iridium (100) surface, bare before adsorption, with 3.4 × 10¹⁴ S atoms/cm² adsorbed, 1.18 nm² cell | rev-vdW-DF2//r²SCAN+rVV10 (remark: r2SCAN+rVV10 missed its lab check on level shifts) | Φ 5.39 eV | modification-induced work function change, ΔΦ -0.41 eV
ruthenium (10-10) surface, bare before adsorption, with 6.5 × 10¹⁴ I atoms/cm² adsorbed, 0.92 nm² cell | rev-vdW-DF2//r²SCAN+rVV10 (remark: its electronic state is in doubt; r2SCAN+rVV10 missed its lab check on level shifts; r2SCAN+rVV10's magnetism here may be an artefact) | Φ 4.31 eV | modification-induced work function change, ΔΦ -0.71 eV
silver (111) surface, bare before adsorption, with 6.9 × 10¹⁴ N atoms/cm² adsorbed, 0.86 nm² cell | RPBE//r²SCAN+rVV10 (remark: a rebuilt layer, which a real surface needn't reach; r2SCAN+rVV10 missed its lab check on level shifts) | Φ 5.69 eV | modification-induced work function change, ΔΦ 1.43 eV
tungsten (110) surface, bare before adsorption, with 10.6 × 10¹⁴ N atoms/cm² adsorbed, 0.85 nm² cell | RPBE//r²SCAN+rVV10 (remark: a rebuilt layer, which a real surface needn't reach; r2SCAN+rVV10 missed its lab check on level shifts) | Φ 4.45 eV | modification-induced work function change, ΔΦ -0.19 eV